DFT results

- Nb3Ru3Ir2 (Pmmm): r2SCAN meta-GGA Nb 4d orbital occupancy per atom 4.1, Nb 4d-band center vs. E_F (occupied states) -3.04 eV, Ru 4d orbital occupancy per atom 7.2, Ru 4d-band center vs. E_F (occupied states) -2.78 eV, Ir 5d orbital occupancy per atom 7.8, Ir 5d-band center vs. E_F (occupied states) -3.32 eV
- RbNaMgP2O7 (#33): r2SCAN meta-GGA effective mass of electrons along the crystallographic c axis 0.52 mₑ, conduction-band effective mass along b 0.55 mₑ, effective electron mass in the a direction 0.56 mₑ